[r²SCAN] Rh2Cu7 (Fmmm, no. 69): density of states within about 0.2 eV of the Fermi level = 0.659 states/eV per atom, shear modulus (Hill average) = 55.74 GPa, Young's modulus (Hill average) = 151.9 GPa, Poisson's ratio (Hill average) = 0.362, longitudinal speed of sound in a polycrystal = 5.092 km/s, transverse speed of sound in a polycrystal = 2.365 km/s
[PBEsol+SOC] CsNbCl3 (P63/mmc, no. 194), constrained to the CsVCl3 lattice (remark: doubtful: a missing or small moment may come from starting with too little spin, or none): density of states within about 0.2 eV of the Fermi level = 1.463 states/eV per atom